compound, symmetry, case, functional, result
CdZnS2, P3m1, -1% biaxial strain in the (0001) plane, PBEsol, E_strained − E_unstrained 1.835 meV atom⁻¹; ⟨σ_∥⟩ (tension positive) -1.155 GPa
strontium calcium iodide (SrCaI4), P2/m, +1% biaxial strain parallel to (100), rev-vdW-DF2, E_strained − E_unstrained 0.795 meV atom⁻¹; ⟨σ_∥⟩ (tension positive) 0.290 GPa
Hf2SnSSe5, P3m1, +0.8% uniaxial strain along [11-20], rev-vdW-DF2, E_strained − E_unstrained 0.541 meV atom⁻¹; longitudinal stress in uniaxial tension (+) or compression (−) 0.855 GPa
Zn2Si2PAs3, C2, +1% biaxial strain parallel to (001), LDA, E_strained − E_unstrained 1.872 meV atom⁻¹; ⟨σ_∥⟩ (tension positive) 1.571 GPa
Na2ZnSiS2Se2, Fmm2, "ε_biax = +2.4% in the (010) plane, all other strains zero", SCAN+rVV10, E_strained − E_unstrained 8.909 meV atom⁻¹; ⟨σ_∥⟩ (tension positive) 2.420 GPa
strontium calcium sulfide (SrCaS2), P4/mmm, +1.5% biaxial strain parallel to (001), WC, E_strained − E_unstrained 4.284 meV atom⁻¹; ⟨σ_∥⟩ (tension positive) 1.967 GPa
Cd5Se3Te2, Imm2, +1.6% biaxial strain parallel to (010), PET-OMAD-S+D3(BJ) (machine-learned potential), E_strained − E_unstrained 3.242 meV atom⁻¹; ⟨σ_∥⟩ (tension positive) 1.118 GPa
Mg2Ge2PBi3, C2, +6.75% shear strain between [001] and [010], AM05, E_strained − E_unstrained 4.055 meV atom⁻¹; stress in shear 0.797 GPa